## near-interface V_Ge in a SiO2/Si0.5Ge0.5(001) stack (Si0.5Ge0.5 strained to the Si lattice), 3.3 Å from interface 2 on the Si0.5Ge0.5 side, at a site with 2 Ge and 2 Si nearest neighbours
HSE06 hybrid DFT results
remark: one site in one model; this method missed its lab check
isotropic part of the 29Si hyperfine tensor at the atom with the largest spin, charge state -1: -317.9 MHz

## the aqueous cleavage of the Si-O bond of Si(C6H5)(OH)2-OSiH3 (a cluster model of a low-k film or a silane's monolayer) by acid hydrolysis with H3O⁺, 3 further explicit waters, etchant at 1 mol/L, associative path
ωB97M-V/SMD//B3LYP-D4 results
remark: this method missed its lab check; the change with temperature is unreliable; probably too high, as the hydronium must stay beside the bond
ΔG‡(80 °C, largest rise from reactants or any earlier minimum): 91.0 kJ/mol
log10 of the Eyring rate constant per bond (s⁻¹) at 80 °C and 1 M etchant: -0.6
ΔG‡(160 °C, largest rise from reactants or any earlier minimum): 107.1 kJ/mol
log10 of the Eyring rate constant per bond (s⁻¹) at 160 °C and 1 M etchant: 0.0

## Al_Hf at the (-111) twin boundary in monoclinic HfO2, substituting on the most compressed Hf site, charge -1, one solute atom per 1.32 nm²
r2SCAN meta-GGA results
remark: not checked against measurements; no finite-size charge correction; the two grains differ in potential
energy change on moving the solute from a substitutional site in bulk HfO2 to the segregation site: -0.04 eV

## Si adatom on Ni/Si-terminated δ-Ni2Si(001), bulk-truncated surface, most stable termination
r2SCAN meta-GGA results
remark: not checked against measurements; its lowest form is Ni vacancy plus Si adatom plus Ni adatom; this ideal face wouldn't be stable in equilibrium
Vineyard frequency prefactor, hop along [010]: 14 THz
magnitude of the imaginary frequency at the saddle point, along [010]: 2.3 THz

## single Sb_ad on TiN(111) + 1 ML O (adlayer at the next N lattice positions)
r²SCAN+rVV10 results
remark: not checked against measurements; an idealized termination
adsorption energy relative to the free atom (negative = bound): -0.641 eV

## hafnon (HfSiO4), B_Si–Ti_Hf, charge 0, spin 1/2, about Cs symmetry, nucleus: Ti with 8 O at 1.98 to 2.28 Å, part of the defect, 2.03 Å from the atom with the most spin
HSE06 hybrid DFT results
remark: transition-metal guests' couplings missed their lab check; a lower, rearranged state exists; much of the isotropic part may be the PAW potential's error; the orbital term is left out, and may be large
⁴⁷Ti isotropic hyperfine coupling constant: 3.41 MHz

## V_Si near the interface of HfO2-capped SiO2 on Si(110), 0.8 Å into the Si from interface 1, the upper (110) face of Si against SiO2, at a site bonded to 1 O + 3 Si
HSE06 hybrid DFT results
remark: one site in one model; one charge is only metastable; includes a wider rearrangement of the stack; this method missed its lab check
E(+2/+1) − E_V, with E_V of Si: -0.11 eV
E_CBM(Si) − ε(+2/+1): 1.24 eV
E_t − E_v (+2/+1), a-SiO2: 3.43 eV
conduction band minimum of amorphous SiO2 minus the (+2/+1) charge transition level: 4.04 eV
E_t − E_v (+2/+1), a-HfO2: 2.74 eV
conduction band minimum of amorphous HfO2 minus the (+2/+1) charge transition level: 2.81 eV

## (101) surface of α-cristobalite SiO2 with a single-silanol density of 4.9 nm⁻², Cl atom (bonded to Al; accepting 2 H bonds from O) of intact adsorbed [AlMe2Cl]2, adsorbed at an areal density of 0.61/nm²
r²SCAN+rVV10 results
remark: partly dissociated, with a bond stretched by over 18%
Cl–Al bond length: 2.22 Å
shortest H···acceptor distance among hydrogen bonds accepted from O: 1.98 Å
height h above the top non-H atom of the adsorbate-free slab: 1.8 Å

## first TS in the Si-N bond-breaking reaction of H2F3⁻(aq) with the SiCN model cluster Si(CH3)(NH2)2-NHSiH3, 3 further explicit waters, etchant at 1 mol/L, associative path; at this point: Si-F forms
B3LYP-D4/C-PCM results
distance between the central Si and the leaving N: 1.714 Å
modulus of the imaginary frequency ω_i: 110 cm-1
forming Si–F bond distance: 2.327 Å
angle between the forming bond and the leaving-group bond: 78 °

## [In(H2O)6]3+ + C6H18N4 = [In(C6H18N4)(H2O)2]3+ + 4 H2O (aqueous), ligand, in any protonation state: triethylenetetramine
PBE0-D3(BJ)/SMD//B3LYP-D4 with no outer waters results
remark: the same calculation in ωB97M-V/SMD missed its lab check; the method's mean absolute error on like measurements is 10.0 log units
log K for binding at 25 °C: 36.5

## reaction Co(tmeda)Cl2* → Co(CH3N(CH3)CH2CHN(CH3)CH3)Cl2* + H* on Si-terminated CoSi2(111) precovered with 6.1 Co per nm², 1.49 nm² cell, tmeda: tetramethylethylenediamine
optB88-vdW//rev-vdW-DF2 results
remark: the same calculation in rev-vdW-DF2 missed its lab check on clean surfaces' barriers; the barrier may be too high, as the path starts above the reactants' lowest state
E_TS − E(gas-phase reactant): -1.28 eV

## rhombohedral BaTiO3, Bi_Ba center
r²SCAN with HSE06 band edges + a polaron self-interaction correction results
remark: spin-orbit coupling matters here, and is left out; the host's gap is unsure
(+/0) charge transition level above the VBM: 3.48 eV
(+/0) charge transition level below the CBM: 0.48 eV

## HfB2 (space group P6/mmm), Al migration by the vacancy mechanism, on Hf's site, paired with a vacancy of Hf, rich limits set by the pure elements or spontaneous vacancies, ignoring other compounds
optB86b-vdW on r²SCAN geometries results
remark: the same calculation in r2SCAN missed its lab check; may not be converged with the cell's size; an upper bound; a lower path may be missing; diffusion in real samples may be far faster
Q with thermal equilibrium vacancies (Hf-rich limit): 10.08 eV
Q with thermal equilibrium vacancies (B-rich limit): 6.96 eV

## wurtzite GaN (space group P63mc), Be on Ga's site next to Mn on Ga's site, charge +1, spin 1, about Cs symmetry
PBEsol on HSE06 geometries results
total spin population on the Be atoms: 0.01 electrons
total spin population on the Ga atoms: 0.12 electrons
total spin population on the Mn atoms: 1.76 electrons
total spin population on the N atoms: 0.11 electrons

## amorphous phase of In-Ga-Zn-O with 2:3:1 cation stoichiometry, O atom (bonded to 2 In and 1 Ga at 1.92 to 2.04 Å), undefected host, quenched structure no. 8
LAK on r²SCAN geometries results
remark: such values missed their lab check; a learned potential made the glass
¹⁷O C_Q: 4.67 MHz

## bare rutile TiO2(110), ligand transfer O* + Hhfac → O-H* + hfac*, which hands hfac to a top Ti atom (originally bonded to 5 O), 1.15 nm² cell
r²SCAN+rVV10 results
remark: not checked against measurements; sensitive to the slab's thickness
E(TS) − E(adsorbed state): 0.22 eV
E_TS relative to the separated reactants: -1.11 eV
reverse barrier: 0.28 eV
largest cumulative energy rise between any state and a later one on the reaction pathway: 0.22 eV

## RhAl intermetallic (space group Pm-3m, #221), random substitution of aluminum by titanium, concentration 6% on the aluminum sublattice, 2.8 per 100 sites overall, frozen ions, orientationally averaged
LDA + Kubo-Greenwood on PBEsol geometries results
remark: the extrapolation to zero broadening is over 20% unsure
residual electrical resistivity: 40.7 μΩ·cm
residual resistivity per unit defect concentration: 14 μΩ cm per % of sites

## gas-phase reaction Ti(OH)Br3 + H2O → Ti(OH)2Br2 + HBr
transition-state theory with Eckart tunneling on ωB97M-V//ωB97X-D3(BJ) results
remark: this method missed its lab check on rates
log10 of the reaction efficiency k/k_coll at 100 °C in the high-pressure limit: -9.5
log10 of the reaction efficiency k/k_coll at 200 °C in the high-pressure limit: -8.5
log10 of the reaction efficiency k/k_coll at 300 °C in the high-pressure limit: -7.8
log10 of the reaction efficiency k/k_coll at 400 °C in the high-pressure limit: -7.2

## ZrO2 + 6.25 at.% Ga (cation basis), orthorhombic Pbca, antipolar, with 1.56% of O sites empty to balance the dopant charge, Zr30Ga2O63 SQS supercell, one configuration, matched to the polar phase's (001) plane at -2% biaxial strain, own lowest-energy orientation
r2SCAN meta-GGA results
remark: not checked against measurements
energy relative to the polar orthorhombic Pca2_1 film: -16.1 meV per formula unit

## aqueous cleavage of the Si-O bond of Si(C(CH3)3)(CH3)2-OSiH3 (a cluster model of a silylated oxide or low-k film) by HF with H3O⁺, 3 extra explicit H2O, [preassociated etchant] = 1 M, direct route, no adduct
PBE0-D3(BJ)/SMD//B3LYP-D4 results
remark: this method missed its lab check
ΔG‡(25 °C, largest rise from reactants or any earlier minimum): 111.6 kJ/mol
base-10 logarithm of the per-bond Eyring rate in s⁻¹ at 25 °C and a pre-associated etchant concentration of 1 mol L⁻¹: -6.8

## zinc-blende SiGe (space group F-43m, #216), P_Si–F_i, an ordered alloy, charge 0, Cs symmetry, local vibrational mode: the highest of 7, mostly of atoms other than the defect's F and P
r2SCAN meta-GGA results
change in harmonic wavenumber when one silicon-28 atom 1.83 Å from the defect's fluorine is replaced by silicon-30: -6.9 cm-1

## heterobilayer of SnSSe over SnS2, stacked AbC BaC, with atomic planes S, Sn, Se from the bottom up in the upper layer, stacking listed bottom to top, anions in uppercase, layers strained to a common in-plane lattice constant
rev-vdW-DF2 with spin-orbit coupling results
remark: not checked against measurements
valence-band maximum (VBM) at Γ vs. vacuum above the slab: -5.896 eV
layer-projected weight of the valence band maximum (VBM) on layer 1 from the bottom: 0.00 %
layer-projected weight of the valence band maximum (VBM) on layer 2 from the bottom: 100 %
conduction band edge at M with respect to the vacuum level above the slab: -5.277 eV
layer-resolved CBM weight (layer 1, numbered bottom to top): 53 %
layer-resolved CBM weight (layer 2, numbered bottom to top): 47 %

## Si (space group Fd-3m, #227), Zr dopant on the Si lattice site at the Shockley partial with 30° between its line and Burgers vector, Burgers vector 1/6⟨112⟩, line along ⟨110⟩, glide plane (111), core structure: glide set, with its core atoms paired along the line, one defect per 15.4 Å of line
HSE06 on r²SCAN geometries results
remark: the same calculation in r2SCAN missed its lab check
E_b to the dislocation (E_b > 0 attractive), E_F − E_VBM = 0.16 eV: 1.17 eV
E_b to the dislocation (E_b > 0 attractive), E_F − E_VBM = 1.11 eV: 1.17 eV

## bare tetragonal SrTiO3(001), TiO2-ended, ordered monolayer of the thiol C8H18S (R-SH → RS* + H*, R = octyl, H* on a surface anion), 4.95 molecules per nm², 3 per cell
optB88-vdW on rev-vdW-DF2 geometries results
remark: not checked against measurements; protons moved, so the layer isn't quite the equation's product
reaction energy per molecule relative to the uncoated surface and gas-phase molecules (negative = favorable): -1.97 eV

## interphase-boundary diffusion of F along coincidence-matched Cu(111)/β-Si3N4(0001), periodic interface cell with 9:1 surface cells, 0° between the lattices, Si3N4 strain -0.3% × -0.3%
RPBE results
remark: the same calculation in r2SCAN missed its lab check; an idealized interface
Q ∥ [-101] (incl. any defect formation): 2.35 eV
Q ∥ [1-21] (incl. any defect formation): 2.35 eV
minimum activation energy over directions, referenced to bulk diffusion: 1.31 eV
lowest grain-boundary diffusion activation energy relative to bulk, including the segregation energy: -1.23 eV

## niobium nitride (NbN) (space group P-6m2, #187), Au diffusing by the vacancy mechanism, substituting for Nb, as a complex with a vacant Nb site
optB86b-vdW on r²SCAN geometries results
remark: not checked against measurements
solute–vacancy binding enthalpy at 0 K (positive when the pair is bound): 0.35 eV

## abstraction reaction In(CH3)3 + F → In(CH2)(CH3)2 + HF in the gas phase
PW6B95-D3(BJ)//ωB97X-D3(BJ) results
Δ_rH(298 K): -140.7 kJ/mol

## a-InZnO (In:Zn = 2:1), O atom (bonded to 1 In and 3 Zn at 2.00 to 2.18 Å), undefected host, quenched structure no. 8
r²SCAN with semicore states results
remark: such values missed their lab check; a learned potential made the glass
¹⁷O C_Q: 2.44 MHz

## a-InGaO (In:Ga = 3:1), O atom (bonded to 3 Ga; to 4 Ga without the defect; 3.56 Å from the defect) at interstitial H (charge +1; as a hydroxyl; nearest metals Ga at 2.4 Å, In at 2.6 Å, In at 2.7 Å, In at 2.8 Å and In at 3.1 Å)
HSE06 on r²SCAN geometries results
remark: such values missed their lab check; a learned potential made the glass
¹⁷O C_Q: 3.62 MHz

## ferroelectric LiTaO3 (space group R3c, #161), Ag_Li center, chemical potentials referenced to the elemental phases
r²SCAN with HSE06 band edges results
remark: not checked against measurements
energy of defect formation with the Fermi level at the gap centre: 4.27 eV
lowest-formation-energy charge state at midgap: 0.00 e

## tungsten carbide (WC) (space group P-6m2, #187), random substitution of tungsten by titanium, concentration 6% on the tungsten sublattice, 2.9 per 100 sites overall, frozen ions, orientationally averaged
r²SCAN + Kubo-Greenwood on PBEsol geometries results
remark: over 15% unsure, as the sampled cells differ; the extrapolation to zero broadening is over 20% unsure
residual electrical resistivity: 34.1 μΩ·cm
residual resistivity per unit defect concentration: 12 μΩ cm per % of sites

## Al(CH3)3 adsorbed on an aluminum-terminated RuAl(100) slab precovered with 5.6 chlorine atoms per nm², surface cell area 1.07 nm²
rev-vdW-DF2 results
remark: this method missed its lab check on clean surfaces; the search may have missed a lower arrangement of the layer
E_ads (negative if bound): -1.79 eV
change in adsorption energy relative to the clean surface (positive = weaker binding): -0.30 eV